Relaxed structures from a DFT study of a Si vacancy near the interface of ZrO2/SiO2 on Si(001)

They can include metastable forms and reference structures, such as a clean host or a free molecule. Learned potentials proposed many of the starting structures, and made any amorphous part.

A periodic cell (H4O130Si121Zr33), relaxed in r2SCAN:
288
Lattice="10.8885 0 0 0 10.8885 0 1.0815 -0.3679 38.1182" pbc="T T T"
O 3.001 8.313 0.007
O 2.849 2.75 0.19
Si 4.04 3.86 0.335
O 8.325 8.123 0.25
Si 9.465 9.283 0.319
Si 2.012 7.078 0.426
Si 1.588 1.753 0.468
Si 7.196 6.991 0.546
Si 4.093 9.435 0.499
Si 7.504 1.816 0.625
Si 9.165 3.607 0.673
Si 0.248 8.16 1.6
Si 2.821 0.098 1.718
Si 5.663 2.778 1.734
Si 8.478 0.033 1.762
Si 3.044 5.485 1.763
Si 5.623 8.215 1.793
Si 0.1 2.793 1.902
Si 8.282 5.407 1.874
Si 4.261 1.416 3.12
Si 1.578 4.179 3.12
Si 9.786 6.811 3.054
Si 1.537 9.538 3.07
Si 7.02 9.592 3.094
Si 9.781 1.313 3.231
Si 6.893 4.123 3.236
Si 4.343 6.821 3.191
Si 8.393 8.188 4.403
Si 0.258 -0.027 4.534
Si 5.612 -0.014 4.491
Si 8.334 2.713 4.479
Si 2.941 2.847 4.528
Si 0.229 5.498 4.489
Si 2.917 8.19 4.475
Si 5.627 5.503 4.632
Si 1.625 1.376 5.835
Si 6.944 1.394 5.824
Si 9.752 4.079 5.791
Si 9.695 9.544 5.807
Si 1.554 6.861 5.869
Si 7.071 6.862 5.87
Si 4.32 9.435 5.923
Si 4.205 4.282 6.039
Si 8.338 0.028 7.137
Si 2.961 -0.008 7.199
Si 0.216 2.722 7.159
Si 5.603 2.773 7.185
Si 8.424 5.442 7.165
Si 11.026 8.187 7.16
Si 5.699 8.035 7.381
Si 2.852 5.743 7.505
Si 9.715 1.357 8.483
Si 1.516 4.127 8.53
Si 7.013 4.108 8.493
Si 1.558 9.479 8.482
Si 7.049 9.547 8.527
Si 4.303 1.38 8.554
Si 9.735 6.806 8.563
Si 2.916 7.849 9.571
Si 5.684 5.616 9.712
Si 11.066 -0.038 9.841
Si 2.942 2.804 9.843
Si 5.662 -0.022 9.871
Si 8.322 2.682 9.88
Si 11.029 5.398 9.929
Si 8.392 8.197 9.906
Si 4.303 9.332 11.018
Si 1.569 1.363 11.068
Si 9.645 4.037 11.238
Si 4.331 4.217 11.161
Si 1.558 6.78 11.186
Si 7 6.823 11.211
Si 6.986 1.329 11.286
Si 9.719 9.546 11.288
Si 2.953 -0.046 12.292
Si 11.064 2.62 12.454
Si 5.649 2.761 12.595
Si 8.304 5.424 12.593
Si 2.957 5.512 12.587
Si 5.656 8.16 12.601
Si 11.111 8.158 12.571
Si 8.312 -0.046 12.704
Si 1.534 4.029 13.71
Si 1.665 9.58 13.739
Si 4.241 1.265 13.809
Si 9.769 1.303 13.939
Si 9.717 6.798 13.915
Si 6.971 4.092 14.041
Si 4.244 6.908 14.042
Si 6.981 9.465 14.14
Si 2.62 2.478 15.039
Si 10.924 5.167 15.062
Si 0.55 0.16 15.159
Si 8.711 2.946 15.2
Si 3.282 8.77 15.22
Si 5.085 10.418 15.198
Si 5.83 5.753 15.324
Si 8.233 7.829 15.46
O 1.553 1.371 15.6
O 9.826 4.072 15.668
O 7.056 6.742 15.76
H 0.811 5.806 16.148
O 3.092 3.258 16.391
O 8.177 2.177 16.541
H 5.347 0.02 16.582
O 11.202 10.222 16.56
O 5.102 5.418 16.745
O 2.502 8.646 16.691
O 8.906 8.075 16.95
Si 1.287 9.344 17.538
Si 2.601 3.348 17.937
O 6.502 3.578 17.903
Si 7.873 2.725 18.035
O 1.084 3.97 18.049
O 10.035 5.903 18.002
Si 5.314 4.649 18.142
Si 9.785 7.494 18.199
O 11.228 8.225 18.219
O 9.25 3.463 18.512
O 2.654 1.873 18.572
O 3.832 4.172 18.629
Si 10.526 4.487 18.646
O 1.956 10.241 18.707
O 7.455 1.534 19.019
O 5.917 5.573 19.33
Si 2.059 0.74 19.54
O 9.013 7.748 19.634
O 11.452 1.248 19.936
O 6.638 10.117 20.026
O 10.764 4.732 20.22
Si 7.529 0.575 20.305
O 9.117 0.256 20.493
Si 6.387 5.203 20.84
O 2.944 0.565 20.88
Si 10.388 1.023 21.109
O 7.844 4.564 21.089
Si 9.211 8.011 21.231
Zr 5.974 8.827 21.357
O 5.315 4.153 21.494
O 6.368 6.67 21.552
O 10.405 8.958 21.577
O 7.074 1.236 21.7
O 3.281 5.752 21.741
Zr 9.747 4.476 21.842
O 10.033 2.415 21.926
O 4.127 8.236 21.956
O 9.341 6.609 22.096
O 7.871 8.603 22.05
O 2.882 3.139 22.201
O 1.54 7.648 22.247
Si 3.924 4.358 22.259
O 11.038 0.278 22.4
Si 3.02 7.169 22.461
O 5.34 10.322 22.638
Zr 3.178 1.021 22.802
O 11.316 4.812 23.195
Zr 0.682 9.215 23.184
Zr 7.597 6.643 23.379
O 2.572 9.955 23.357
Zr 6.596 0.868 23.608
O 4.903 1.967 23.675
O 1.628 1.802 23.807
O 3.88 4.581 23.916
O 6.482 5.024 23.924
Zr 10.444 1.537 24.04
O 8.875 4.877 23.988
O 8.426 2.003 24.081
O 3.349 7.193 24.129
O 5.895 7.631 24.11
Zr 1.87 3.824 24.222
Zr 4.435 9.207 24.221
Zr 10.436 6.02 24.818
O 11.468 7.835 24.773
O 10.651 10.609 24.84
O 8.734 7.461 24.854
O 6.254 10.152 24.961
Zr 7.538 3.63 25.138
Zr 5.042 5.944 25.089
O 3.734 0.309 25.176
O 11.002 3.09 25.333
O 6.603 1.685 25.638
O 1.393 5.468 25.555
Zr 4.551 2.211 25.83
O 2.723 3.028 25.989
O 5.607 4.022 26.053
Zr 2.144 7.307 26.135
O 3.733 8.747 26.137
O 6.71 6.284 26.444
O 3.768 6.02 26.64
O 8.607 9.774 26.618
O 9.791 6.005 26.702
Zr 6.81 -0.219 26.86
Zr 8.31 7.598 26.876
Zr 10.528 10.417 26.917
O 1.49 0.792 27.007
O 8.015 3.755 27.047
O 1.303 9.131 27.008
Zr 3.051 10.463 27.029
O 9.941 1.47 27.153
Zr 0.951 2.743 27.246
O 4.734 0.886 27.471
O 6.49 8.843 27.7
Zr 6.514 4.916 28.027
O 9.996 7.97 28.126
O 1.874 6.851 28.193
O 7.289 1.134 28.324
O 10.412 3.94 28.335
O 2.27 3.756 28.457
Zr 8.915 2.491 28.562
O 4.921 3.666 28.598
Zr 3.371 5.47 28.65
O 8.042 6.199 28.684
Zr 9.981 5.892 28.892
O 5.222 6.399 29.002
O 2.834 9.66 29.013
O 10.631 10.35 29.036
Zr 0.86 8.534 29.14
Zr 5.621 1.87 29.375
O 0.877 1.892 29.541
O 7.316 3.47 29.573
Zr 5.792 8.341 29.558
O 5.421 10.513 29.846
O 3.723 1.511 30.044
O 11.053 6.991 30.288
Zr 2.341 2.972 30.382
O 9.244 1.859 30.473
O 2.864 5.123 30.539
O 7.406 8.232 30.571
Zr 3.595 10.362 30.7
Zr 10.894 0.497 30.781
O 9.569 4.658 30.937
O 4.447 8.493 31.099
O 0.991 9.397 31.061
O 5.859 2.502 31.442
Zr 7.934 3.257 31.597
O 1.957 0.907 31.807
O 1.066 3.696 31.889
Si 7.717 8.431 32.145
O 3.538 3.41 32.248
Si 10.591 4.525 32.173
O 7.083 4.958 32.28
O 9.184 7.886 32.417
Zr 11.183 7.922 32.354
O 9.884 0.076 32.492
O 2.432 7.237 32.464
O 7.454 9.974 32.532
Si 4.848 2.616 32.719
Zr 2.539 5.202 32.676
O 11.238 5.854 32.813
O 7.833 1.724 32.852
O 3.194 9.867 32.908
O 6.526 7.605 32.971
Si 8.415 0.255 33.146
O 4.265 1.143 33.105
Si 2.749 0.511 33.195
O 4.749 5.959 33.189
Zr 4.091 7.993 33.192
O 9.78 3.628 33.297
Si 6.396 5.956 33.314
O 5.448 3.33 34.062
O 11.206 8.742 34.168
O 1.927 0.81 34.52
O 2.428 5.232 34.643
O 7.206 5.848 34.727
O 8.275 0.082 34.771
Si 9.995 3.463 34.953
O 3.414 7.642 35.044
O 11.517 2.905 35.309
O 8.798 2.53 35.474
O 9.651 4.934 35.519
O 9.26 7.487 35.47
O 3.493 2.558 35.552
Si 5.122 2.808 35.591
Si 10.755 8.159 35.599
O 6.207 1.579 35.728
Si 1.963 1.97 35.664
Si 8.495 6.076 35.703
Si 2.441 6.48 35.673
Si 7.822 1.263 35.779
O 11.824 7.003 35.969
O 5.455 3.8 36.848
O 10.804 9.241 36.84
O 1.875 1.271 37.127
O 2.889 5.919 37.132
O 7.867 6.011 37.201
O 8.155 0.816 37.287
H 5.817 9.654 37.409
H 10.717 3.675 37.46

A periodic cell (H4O130Si121Zr33, charge +1, net moment 1 μB), relaxed in r2SCAN:
288
Lattice="10.8885 0 0 0 10.8885 0 1.0815 -0.3679 38.1182" pbc="T T T"
O 2.978 8.259 0.002
O 2.821 2.714 0.202
Si 4.003 3.839 0.308
O 8.276 8.104 0.271
Si 9.424 9.255 0.296
Si 1.551 1.722 0.437
Si 1.977 7.03 0.394
Si 7.162 6.955 0.537
Si 4.073 9.38 0.475
Si 7.465 1.79 0.604
Si 9.107 3.59 0.676
Si 0.208 8.114 1.573
Si 2.79 0.049 1.672
Si 8.444 0.008 1.745
Si 5.628 2.77 1.706
Si 2.999 5.447 1.75
Si 5.593 8.17 1.8
Si 0.055 2.759 1.874
Si 8.21 5.369 1.914
Si 4.234 1.384 3.037
Si 9.739 6.792 3.033
Si 1.481 9.501 3.026
Si 1.531 4.137 3.086
Si 7.001 9.561 3.077
Si 9.739 1.291 3.214
Si 4.3 6.77 3.182
Si 6.795 4.091 3.281
Si 5.6 0.02 4.419
Si 8.358 8.141 4.413
Si 2.899 8.17 4.444
Si 2.873 2.741 4.453
Si 8.302 2.702 4.477
Si 0.183 5.452 4.472
Si 0.212 10.809 4.503
Si 5.465 5.438 4.719
Si 1.569 1.32 5.795
Si 6.942 1.363 5.81
Si 9.707 4.066 5.803
Si 7.013 6.805 5.844
Si 1.466 6.875 5.764
Si 4.278 9.533 5.804
Si 9.704 9.484 5.807
Si 3.98 4.089 6.071
Si 0.252 2.731 7.124
Si 2.95 0.014 7.184
Si 8.374 0.023 7.158
Si 5.591 2.742 7.2
Si 8.386 5.439 7.187
Si 5.682 8.207 7.172
Si 11.091 8.161 7.227
Si 1.821 4.147 8.197
Si 9.75 1.387 8.496
Si 7.002 4.078 8.525
Si 4.348 6.857 8.53
Si 1.585 9.536 8.532
Si 7.07 9.547 8.532
Si 4.34 1.336 8.568
Si 9.757 6.783 8.556
Si 0.388 5.433 9.739
Si 3.004 2.821 9.793
Si 5.742 0.01 9.905
Si 11.078 -0.003 9.851
Si 8.381 2.721 9.868
Si 5.668 5.458 9.88
Si 2.976 8.19 9.879
Si 8.402 8.17 9.907
Si 1.592 1.423 11.055
Si 9.796 4.104 11.122
Si 1.626 6.807 11.207
Si 7.022 6.822 11.248
Si 4.394 9.538 11.226
Si 7.067 1.368 11.307
Si 4.344 4.112 11.28
Si 9.736 9.543 11.285
Si 3.006 0.122 12.396
Si 11.097 2.674 12.436
Si 8.428 5.468 12.549
Si 2.995 5.516 12.62
Si 11.146 8.167 12.575
Si 8.361 -0.033 12.719
Si 5.715 2.741 12.668
Si 5.713 8.181 12.663
Si 1.558 4.05 13.73
Si 1.704 9.62 13.724
Si 4.315 1.33 13.947
Si 9.818 1.341 13.934
Si 9.773 6.827 13.948
Si 7.075 4.134 14.014
Si 4.28 6.918 14.069
Si 7.032 9.492 14.18
Si 2.65 2.523 15.089
Si 10.972 5.193 15.1
Si 0.585 0.181 15.161
Si 8.76 2.973 15.215
Si 3.301 8.784 15.224
Si 5.887 5.762 15.325
Si 5.12 10.413 15.258
Si 8.272 7.856 15.484
O 1.605 1.376 15.607
O 9.876 4.093 15.691
O 7.09 6.772 15.766
H 0.876 5.823 16.177
O 3.063 3.336 16.427
O 8.198 2.201 16.536
O 11.209 10.236 16.547
H 5.39 -0.04 16.657
O 5.152 5.392 16.726
O 2.496 8.653 16.672
O 8.933 8.111 16.965
Si 1.296 9.365 17.537
O 6.494 3.55 17.917
Si 7.882 2.725 18.043
Si 2.598 3.396 17.982
O 10.043 5.928 17.996
O 1.079 4.002 18.087
Si 5.334 4.652 18.149
Si 9.801 7.517 18.221
O 11.242 8.253 18.232
O 9.245 3.49 18.515
O 2.667 1.913 18.591
O 3.841 4.221 18.646
Si 10.516 4.517 18.67
O 1.986 10.275 18.674
O 7.486 1.512 19.003
O 5.953 5.584 19.317
Si 2.07 0.76 19.539
O 9.018 7.759 19.643
O 0.564 1.246 19.921
O 6.643 10.109 20.015
O 10.744 4.771 20.237
Si 7.537 0.563 20.301
O 9.126 0.245 20.497
Si 6.387 5.208 20.839
O 2.949 0.566 20.875
Si 10.396 1.02 21.103
O 7.838 4.559 21.097
Si 9.204 8.015 21.246
Zr 5.968 8.828 21.354
O 5.303 4.16 21.474
O 6.363 6.673 21.55
O 10.396 8.965 21.587
O 7.073 1.232 21.688
O 3.269 5.752 21.732
O 10.036 2.414 21.915
Zr 9.733 4.474 21.86
O 4.122 8.233 21.952
O 9.331 6.612 22.103
O 7.862 8.608 22.056
O 2.874 3.137 22.19
Si 3.914 4.358 22.247
O 1.534 7.651 22.241
O 11.059 0.283 22.391
Si 3.012 7.168 22.456
O 5.334 10.322 22.631
Zr 3.172 1.021 22.802
O 11.311 4.815 23.197
Zr 0.68 9.216 23.185
Zr 7.587 6.645 23.383
O 2.571 9.954 23.353
Zr 6.59 0.867 23.598
O 4.897 1.964 23.669
O 1.626 1.806 23.809
O 3.874 4.578 23.905
O 6.475 5.02 23.918
Zr 10.44 1.537 24.03
O 8.868 4.875 23.986
O 8.421 2.004 24.07
O 3.34 7.189 24.125
O 5.885 7.628 24.11
Zr 1.866 3.826 24.218
Zr 4.428 9.205 24.217
Zr 10.429 6.018 24.819
O 11.462 7.831 24.771
O 10.642 10.608 24.829
O 8.727 7.459 24.856
O 6.248 10.15 24.952
Zr 7.53 3.626 25.134
Zr 5.032 5.938 25.082
O 3.726 0.307 25.173
O 10.99 3.089 25.325
O 6.597 1.68 25.631
O 1.384 5.464 25.557
Zr 4.543 2.208 25.824
O 2.716 3.027 25.985
O 5.599 4.017 26.046
Zr 2.137 7.305 26.13
O 3.725 8.746 26.133
O 6.7 6.277 26.439
O 3.759 6.014 26.636
O 8.599 9.767 26.613
O 9.777 5.995 26.7
Zr 6.802 -0.227 26.851
Zr 8.297 7.592 26.873
Zr 10.518 10.414 26.905
O 1.478 0.789 26.998
O 8.002 3.746 27.046
O 1.291 9.126 27.003
Zr 3.04 10.46 27.023
O 9.928 1.466 27.143
Zr 0.935 2.739 27.232
O 4.724 0.88 27.466
O 6.482 8.833 27.694
Zr 6.499 4.908 28.018
O 9.982 7.957 28.126
O 1.863 6.845 28.189
O 7.277 1.123 28.318
O 10.398 3.93 28.333
O 2.252 3.745 28.451
Zr 8.901 2.481 28.555
O 4.904 3.654 28.586
Zr 3.355 5.46 28.638
O 8.025 6.187 28.681
Zr 9.963 5.88 28.883
O 5.205 6.387 28.998
O 2.817 9.65 29.008
O 10.615 10.341 29.026
Zr 0.843 8.523 29.13
Zr 5.604 1.86 29.358
O 0.854 1.88 29.536
Zr 5.778 8.328 29.547
O 7.295 3.454 29.568
O 5.405 10.496 29.837
O 3.707 1.497 30.037
O 11.034 6.978 30.287
Zr 2.321 2.954 30.367
O 9.221 1.845 30.471
O 2.847 5.11 30.532
O 7.387 8.212 30.568
Zr 3.582 10.349 30.688
Zr 10.871 0.483 30.77
O 9.542 4.64 30.934
O 4.433 8.478 31.098
O 0.965 9.382 31.054
O 5.839 2.484 31.435
Zr 7.91 3.237 31.585
O 1.938 0.89 31.797
O 1.044 3.681 31.878
Si 7.692 8.413 32.141
O 3.513 3.392 32.239
Si 10.569 4.507 32.163
O 7.065 4.937 32.285
Zr 11.155 7.902 32.33
O 9.157 7.868 32.424
O 9.862 0.057 32.487
O 2.406 7.223 32.455
O 7.427 9.957 32.528
Si 4.823 2.598 32.703
Zr 2.513 5.186 32.651
O 11.212 5.835 32.807
O 7.809 1.71 32.857
O 3.173 9.85 32.907
O 6.502 7.588 32.97
Si 8.391 0.237 33.133
O 4.241 1.13 33.109
Si 2.726 0.493 33.181
O 4.722 5.94 33.182
Zr 4.066 7.977 33.173
O 9.763 3.604 33.291
Si 6.368 5.939 33.307
O 5.419 3.315 34.052
O 11.184 8.714 34.161
O 1.896 0.795 34.505
O 2.392 5.201 34.628
O 7.169 5.83 34.731
O 8.25 0.062 34.764
Si 9.967 3.442 34.939
O 3.387 7.615 35.042
O 11.483 2.888 35.323
O 8.773 2.514 35.482
O 9.624 4.912 35.515
O 9.23 7.463 35.483
Si 1.931 1.953 35.643
O 3.463 2.537 35.559
Si 5.09 2.789 35.569
Si 2.411 6.451 35.647
Si 10.73 8.127 35.581
O 6.177 1.566 35.728
Si 8.466 6.049 35.69
Si 7.791 1.246 35.759
O 11.799 6.979 35.981
O 5.413 3.784 36.834
O 10.768 9.212 36.832
O 1.84 1.244 37.11
O 2.856 5.872 37.112
O 7.849 5.968 37.203
O 8.112 0.793 37.277
H 5.82 9.586 37.394
H 10.64 3.731 37.483

A periodic cell (H4O130Si121Zr33, charge +1, net moment 1 μB), relaxed in r2SCAN:
288
Lattice="10.8885 0 0 0 10.8885 0 1.0815 -0.3679 38.1182" pbc="T T T"
O 3.006 8.245 0.004
O 2.848 2.73 0.198
Si 4.029 3.853 0.31
O 8.306 8.116 0.26
Si 9.452 9.269 0.3
Si 1.583 1.731 0.438
Si 1.987 7.033 0.408
Si 7.19 6.968 0.525
Si 4.093 9.383 0.455
Si 7.504 1.796 0.594
Si 9.177 3.578 0.641
Si 2.817 0.054 1.649
Si 0.228 8.14 1.582
Si 5.666 2.778 1.687
Si 8.472 0.018 1.753
Si 3.017 5.449 1.758
Si 8.296 5.381 1.834
Si 5.624 8.19 1.782
Si 0.093 2.755 1.888
Si 4.262 1.38 3.018
Si 9.767 6.788 3.04
Si 1.522 9.525 3.027
Si 1.55 4.14 3.114
Si 7.023 9.572 3.088
Si 9.773 1.291 3.231
Si 6.913 4.101 3.194
Si 4.325 6.801 3.159
Si 5.616 0.025 4.426
Si 2.916 2.726 4.443
Si 2.899 8.186 4.425
Si 8.384 8.16 4.424
Si 8.337 2.704 4.479
Si 0.201 5.479 4.477
Si 0.251 10.824 4.528
Si 5.623 5.466 4.571
Si 6.969 1.362 5.819
Si 9.72 4.084 5.812
Si 1.555 6.84 5.814
Si 4.269 9.537 5.804
Si 9.731 9.499 5.836
Si 1.589 1.335 5.851
Si 4.241 4.095 5.859
Si 7.021 6.825 5.856
Si 8.357 -0.007 7.151
Si 0.206 2.717 7.172
Si 5.617 2.727 7.182
Si 8.367 5.442 7.2
Si 2.886 5.502 7.214
Si 11.085 8.131 7.22
Si 5.622 8.205 7.217
Si 2.945 -0.039 7.257
Si 9.71 1.353 8.506
Si 1.546 4.104 8.531
Si 6.974 4.086 8.53
Si 7.029 9.548 8.545
Si 4.302 1.375 8.569
Si 4.27 6.827 8.582
Si 9.712 6.793 8.573
Si 1.53 9.475 8.583
Si 5.707 0.041 9.896
Si 11.05 -0.037 9.905
Si 8.341 2.712 9.915
Si 2.948 2.786 9.876
Si 11.079 5.436 9.907
Si 5.63 5.465 9.943
Si 8.359 8.175 9.92
Si 1.559 1.382 11.113
Si 1.574 6.859 11.132
Si 9.68 4.085 11.243
Si 4.407 9.538 11.196
Si 7.023 1.369 11.334
Si 4.307 4.1 11.319
Si 6.999 6.816 11.279
Si 9.68 9.539 11.318
Si 2.955 0.04 12.395
Si 11.065 2.663 12.477
Si 8.342 5.455 12.631
Si 2.968 5.581 12.576
Si 11.128 8.182 12.575
Si 8.314 -0.03 12.744
Si 5.669 2.73 12.707
Si 5.677 8.184 12.664
Si 1.535 4.091 13.707
Si 1.669 9.6 13.773
Si 4.266 1.287 13.937
Si 9.778 1.33 13.962
Si 9.748 6.824 13.953
Si 7.009 4.114 14.084
Si 4.247 6.931 14.073
Si 6.994 9.495 14.2
Si 2.623 2.54 15.072
Si 10.948 5.198 15.109
Si 0.556 0.192 15.188
Si 8.735 2.967 15.246
Si 3.274 8.775 15.26
Si 5.085 10.408 15.283
Si 5.845 5.771 15.352
Si 8.25 7.858 15.495
O 1.544 1.428 15.591
O 9.858 4.09 15.694
O 7.069 6.769 15.765
H 0.857 5.82 16.187
O 3.05 3.34 16.414
O 8.2 2.188 16.572
O 11.216 10.26 16.586
H 5.356 -0.026 16.676
O 2.482 8.643 16.713
O 5.102 5.448 16.76
O 8.912 8.108 16.975
Si 1.286 9.368 17.574
O 6.496 3.598 17.879
Si 2.588 3.389 17.975
O 10.035 5.932 18.004
Si 7.867 2.749 18.063
O 1.072 4.001 18.088
Si 5.317 4.67 18.16
Si 9.782 7.518 18.234
O 11.219 8.261 18.252
O 9.237 3.5 18.533
O 2.656 1.9 18.57
O 3.834 4.203 18.649
Si 10.513 4.523 18.681
O 1.98 10.268 18.716
O 7.43 1.565 19.041
O 5.934 5.589 19.336
Si 2.071 0.768 19.556
O 8.996 7.76 19.652
O 0.572 1.267 19.94
O 6.639 10.13 20.026
O 10.749 4.783 20.246
Si 7.528 0.585 20.316
O 9.123 0.279 20.469
O 2.961 0.591 20.885
Si 6.386 5.222 20.856
Si 10.387 1.04 21.108
O 7.839 4.575 21.1
Si 9.2 8.028 21.252
Zr 5.968 8.848 21.37
O 5.307 4.172 21.493
O 6.367 6.691 21.558
O 10.4 8.975 21.573
O 7.087 1.235 21.717
O 3.272 5.766 21.739
O 10.029 2.432 21.922
Zr 9.733 4.489 21.87
O 4.121 8.249 21.951
O 9.331 6.628 22.113
O 7.865 8.628 22.068
O 2.878 3.152 22.205
O 1.534 7.664 22.243
Si 3.916 4.374 22.261
O 11.029 0.291 22.399
Si 3.013 7.183 22.46
O 5.326 10.342 22.645
Zr 3.182 1.035 22.818
O 11.312 4.828 23.203
Zr 0.676 9.227 23.185
Zr 7.589 6.664 23.395
O 2.565 9.969 23.356
Zr 6.592 0.877 23.623
O 4.903 1.984 23.686
O 1.621 1.813 23.808
O 3.872 4.598 23.917
O 6.476 5.039 23.923
Zr 10.437 1.546 24.042
O 8.869 4.889 23.992
O 8.421 2.019 24.085
O 3.341 7.208 24.128
O 5.885 7.647 24.114
Zr 1.865 3.835 24.226
Zr 4.424 9.22 24.227
Zr 10.431 6.031 24.827
O 11.464 7.844 24.772
O 10.643 10.617 24.838
O 8.731 7.474 24.865
O 6.248 10.159 24.966
Zr 7.53 3.641 25.14
Zr 5.034 5.955 25.089
O 3.727 0.32 25.175
O 10.995 3.101 25.332
O 6.6 1.691 25.649
O 1.387 5.477 25.562
Zr 4.548 2.222 25.841
O 2.718 3.036 25.99
O 5.601 4.031 26.049
Zr 2.137 7.316 26.135
O 3.727 8.757 26.14
O 6.705 6.287 26.443
O 3.761 6.028 26.641
O 8.6 9.78 26.623
O 9.782 6.007 26.708
Zr 6.801 -0.219 26.866
Zr 8.3 7.604 26.884
Zr 10.519 10.424 26.914
O 1.481 0.799 27.003
O 8.007 3.759 27.05
O 1.293 9.136 27.008
Zr 3.041 10.471 27.031
O 9.933 1.477 27.148
Zr 0.94 2.75 27.242
O 4.727 0.884 27.474
O 6.486 8.837 27.701
Zr 6.504 4.918 28.025
O 9.985 7.97 28.134
O 1.866 6.855 28.194
O 7.283 1.132 28.329
O 10.403 3.941 28.338
O 2.26 3.756 28.456
Zr 8.906 2.492 28.559
O 4.911 3.657 28.585
Zr 3.357 5.472 28.644
O 8.03 6.198 28.687
Zr 9.968 5.891 28.892
O 5.21 6.393 29.002
O 2.822 9.661 29.011
O 10.621 10.353 29.033
Zr 0.848 8.535 29.136
Zr 5.611 1.869 29.368
O 0.866 1.892 29.539
O 7.302 3.468 29.572
Zr 5.783 8.334 29.556
O 5.411 10.502 29.841
O 3.715 1.506 30.044
O 11.043 6.99 30.292
Zr 2.332 2.966 30.375
O 9.233 1.861 30.474
O 2.858 5.12 30.538
O 7.397 8.219 30.57
Zr 3.589 10.356 30.694
Zr 10.882 0.496 30.776
O 9.553 4.656 30.936
O 4.437 8.485 31.101
O 0.978 9.394 31.059
O 5.849 2.495 31.438
Zr 7.921 3.252 31.589
O 1.948 0.902 31.804
O 1.054 3.694 31.882
Si 7.703 8.426 32.143
O 3.524 3.402 32.247
Si 10.579 4.521 32.166
O 7.071 4.954 32.274
Zr 11.167 7.916 32.339
O 9.168 7.884 32.427
O 9.871 0.07 32.487
O 2.417 7.234 32.464
O 7.435 9.972 32.522
Si 4.836 2.609 32.709
Zr 2.525 5.198 32.66
O 11.224 5.849 32.812
O 7.819 1.723 32.857
O 3.185 9.86 32.911
O 6.511 7.602 32.972
Si 8.399 0.25 33.132
O 4.255 1.139 33.11
Si 2.739 0.504 33.187
O 4.734 5.952 33.186
Zr 4.076 7.987 33.185
O 9.769 3.622 33.293
Si 6.38 5.952 33.304
O 5.439 3.322 34.054
O 11.2 8.733 34.164
O 1.915 0.803 34.514
O 2.406 5.213 34.635
O 7.193 5.838 34.719
O 8.259 0.069 34.76
Si 9.984 3.455 34.941
O 3.404 7.623 35.051
O 11.505 2.901 35.306
O 8.795 2.519 35.482
O 9.639 4.921 35.523
O 9.25 7.477 35.474
Si 1.951 1.968 35.646
O 3.484 2.55 35.557
Si 5.111 2.803 35.575
Si 10.746 8.147 35.584
O 6.2 1.581 35.74
Si 8.483 6.065 35.685
Si 2.424 6.461 35.659
Si 7.813 1.252 35.763
O 11.812 6.996 35.98
O 5.433 3.804 36.834
O 10.789 9.232 36.833
O 1.859 1.268 37.115
O 2.856 5.877 37.124
O 7.852 5.999 37.189
O 8.15 0.785 37.272
H 10.757 3.644 37.441
H 5.821 9.58 37.36
